DFT results

According to PBE, Ir2Ni2GeSi (P3m1) has a D(E) averaged from about 0.2 eV below to about 0.2 eV above EF of 0.593 states/eV per atom.
At the r2SCAN level, a free-standing 2D crystal of MoSe₂ (fixed MoS₂ cell) shows an E_vac − E_CBM of 3.79 eV.